DFT results

Calculations on PtSi (Pnma, orthorhombic) (MnP-type phase, cell edges b < a < c, stretched along [100] with zero transverse and shear stresses) with r²SCAN (remark: in r2SCAN the structure is unstable, or nearly so, even before it's strained) yield a smallest platinum–platinum separation at maximum stress between atoms that were neighbours at zero strain of 2.89 Å, a maximum Pt-Pt distance at maximum stress among pairs that are neighbors at zero strain of 3.22 Å, a shortest Pt–Si bond length at peak stress among bonds present in the unstrained crystal of 2.38 Å, a length of the longest original Pt–Si bond at the stress maximum of 2.95 Å, a smallest silicon–silicon separation at maximum stress between atoms that were neighbours at zero strain of 2.88 Å and a maximum Si-Si distance at maximum stress among pairs that are neighbors at zero strain of 2.88 Å.